When C28H32O4S2 (P-1) is calculated with r2SCAN+rVV10, the electrons per atom (filled shells, S 3p) is 3.7 and the band centre from the valence band top (filled shells, S 3p) is -4.26 eV.
We ran r2SCAN+U on MgFeTi(PO4)3 (R3c) and found that its electrons per atom (filled shells, O 2p) is 5.1 and its band centre from the valence band top (filled shells, O 2p) is -3.03 eV.
When SrLaAuS3 (P21/m) is calculated with r2SCAN+rVV10, the electrons per atom (filled shells, La 5d) is 1.8, the electrons per atom (filled shells, La 4f) is 0.2, the band centre from the valence band top (filled shells, La 4f) is -2.03 eV, the electrons per atom (filled shells, Au 5d) is 9.6, the band centre from the valence band top (filled shells, Au 5d) is -3.91 eV and the electrons per atom (filled shells, S 3p) is 4.9.
When Ba6SrMg5 (Immm) is calculated with r2SCAN meta-GGA, the electrons per atom (filled shells, Ba 5p) is 6.0 and the band centre from the Fermi level (filled shells, Ba 5p) is -14.36 eV.
When C4H9Cl2N3Pt (C2/c) is calculated with r2SCAN+rVV10, the electrons per atom (filled shells, H 1s) is 0.6, the band centre from the valence band top (filled shells, H 1s) is -6.32 eV, the electrons per atom (filled shells, Cl 3p) is 5.5 and the band centre from the valence band top (filled shells, Cl 3p) is -2.40 eV.
When Mn2Rh3Sn (Cmmm) is calculated with r2SCAN meta-GGA, the electrons per atom (filled shells, Mn 3d) is 5.5, the band centre from the Fermi level (filled shells, Mn 3d) is -2.73 eV, the electrons per atom (filled shells, Rh 4d) is 8.5, the band centre from the Fermi level (filled shells, Rh 4d) is -2.61 eV, the electrons per atom (filled shells, Sn 5s) is 1.3 and the band centre from the Fermi level (filled shells, Sn 5s) is -8.67 eV.
When Au3Bi2Sb2 (C2/m) is calculated with r2SCAN+rVV10, the electrons per atom (filled shells, Sb 5s) is 1.8, the band centre from the Fermi level (filled shells, Sb 5s) is -9.50 eV, the electrons per atom (filled shells, Sb 5p) is 3.4 and the band centre from the Fermi level (filled shells, Sb 5p) is -3.58 eV.
When LaAuH (P4/nmm) is calculated with r2SCAN meta-GGA, the electrons per atom (filled shells, H 1s) is 1.1 and the band centre from the Fermi level (filled shells, H 1s) is -4.40 eV.
When CeAsO3 (P2_1/c) is calculated with r2SCAN+U, the electrons per atom (filled shells, Ce 5d) is 1.1, the band centre from the valence band top (filled shells, Ce 5d) is -4.84 eV, the electrons per atom (filled shells, Ce 4f) is 1.2, the band centre from the valence band top (filled shells, Ce 4f) is -0.31 eV, the electrons per atom (filled shells, As 4s) is 1.2 and the band centre from the valence band top (filled shells, As 4s) is -8.71 eV.
We ran r2SCAN+rVV10 on CsAgHfTe2Se (P2_1/m) and found that its electrons per atom (filled shells, Cs 5p) is 6.0, its band centre from the valence band top (filled shells, Cs 5p) is -9.32 eV, its electrons per atom (filled shells, Ag 4d) is 9.9, its band centre from the valence band top (filled shells, Ag 4d) is -4.69 eV, its electrons per atom (filled shells, Hf 5d) is 2.7 and its electrons per atom (filled shells, Te 5s) is 1.8.
We ran r2SCAN meta-GGA on Y5Au4Al (P4/mmm) and found that its electrons per atom (filled shells, Y 4d) is 2.1, its band centre from the Fermi level (filled shells, Y 4d) is -2.52 eV, its electrons per atom (filled shells, Au 5d) is 9.6, its band centre from the Fermi level (filled shells, Au 5d) is -5.05 eV, its electrons per atom (filled shells, Al 3p) is 2.3 and its band centre from the Fermi level (filled shells, Al 3p) is -2.07 eV.
We ran r2SCAN meta-GGA on Sr2Ni5Si4 (C2/m) and found that its electrons per atom (filled shells, Ni 3d) is 8.9, its band centre from the Fermi level (filled shells, Ni 3d) is -2.40 eV, its electrons per atom (filled shells, Si 3p) is 3.3 and its band centre from the Fermi level (filled shells, Si 3p) is -3.32 eV.
We ran r2SCAN meta-GGA on TiNi4Pt3 (I4/mmm) and found that its electrons per atom (filled shells, Ti 3d) is 2.9, its band centre from the Fermi level (filled shells, Ti 3d) is -2.81 eV, its electrons per atom (filled shells, Ni 3d) is 8.8, its band centre from the Fermi level (filled shells, Ni 3d) is -1.79 eV, its electrons per atom (filled shells, Pt 5d) is 9.0 and its band centre from the Fermi level (filled shells, Pt 5d) is -3.89 eV.
When Cu2PdSe4 (Imma) is calculated with r2SCAN meta-GGA, the electrons per atom (filled shells, Cu 3d) is 9.6, the band centre from the Fermi level (filled shells, Cu 3d) is -2.92 eV, the electrons per atom (filled shells, Pd 4d) is 8.7, the band centre from the Fermi level (filled shells, Pd 4d) is -4.01 eV, the electrons per atom (filled shells, Se 4p) is 4.5 and the band centre from the Fermi level (filled shells, Se 4p) is -3.40 eV.
We ran r2SCAN meta-GGA on Mg13Mn (C2/m) and found that its electrons per atom (filled shells, Mn 3d) is 5.8 and its band centre from the Fermi level (filled shells, Mn 3d) is -3.21 eV.
When C15H8N2OS (P21) is calculated with r2SCAN+rVV10, the electrons per atom (filled shells, N 2p) is 3.5, the band centre from the valence band top (filled shells, N 2p) is -3.48 eV, the electrons per atom (filled shells, S 3p) is 3.8 and the band centre from the valence band top (filled shells, S 3p) is -3.53 eV.
When Pd6In2Bi (P-62m) is calculated with r2SCAN meta-GGA, the electrons per atom (filled shells, Bi 6s) is 1.7, the band centre from the Fermi level (filled shells, Bi 6s) is -11.43 eV, the electrons per atom (filled shells, Bi 6p) is 3.1 and the band centre from the Fermi level (filled shells, Bi 6p) is -4.13 eV.
When In2Ga3 (Fdd2) is calculated with r2SCAN meta-GGA, the electrons per atom (filled shells, In 5s) is 1.2, the band centre from the Fermi level (filled shells, In 5s) is -4.52 eV, the electrons per atom (filled shells, In 5p) is 1.5, the band centre from the Fermi level (filled shells, In 5p) is -3.88 eV, the electrons per atom (filled shells, Ga 4s) is 1.2 and the band centre from the Fermi level (filled shells, Ga 4s) is -5.69 eV.
When C10H13Cl2N3O4 (P-1) is calculated with r2SCAN+rVV10, the electrons per atom (filled shells, N 2p) is 3.8, the band centre from the valence band top (filled shells, N 2p) is -5.39 eV, the electrons per atom (filled shells, Cl 3p) is 5.1 and the band centre from the valence band top (filled shells, Cl 3p) is -3.13 eV.
We ran r2SCAN+rVV10 on Ni2AsSe2 (P6_3/mmc) and found that its electrons per atom (filled shells, Se 4p) is 4.4 and its band centre from the Fermi level (filled shells, Se 4p) is -3.56 eV.
When C9H16N2O6 (Cc) is calculated with r2SCAN+rVV10, the electrons per atom (filled shells, N 2p) is 3.8 and the band centre from the valence band top (filled shells, N 2p) is -5.61 eV.
We ran r2SCAN meta-GGA on LaCeGeSi (Amm2) and found that its electrons per atom (filled shells, Si 3p) is 2.8 and its band centre from the Fermi level (filled shells, Si 3p) is -2.43 eV.
We ran r2SCAN meta-GGA on Fe2CoRhP2 (Pmc2_1) and found that its electrons per atom (filled shells, P 3p) is 3.7 and its band centre from the Fermi level (filled shells, P 3p) is -5.78 eV.
We ran r2SCAN meta-GGA on OsAsTe (P2_1/c) and found that its electrons per atom (filled shells, Te 5s) is 1.8, its band centre from the valence band top (filled shells, Te 5s) is -11.75 eV, its electrons per atom (filled shells, Te 5p) is 4.0 and its band centre from the valence band top (filled shells, Te 5p) is -3.66 eV.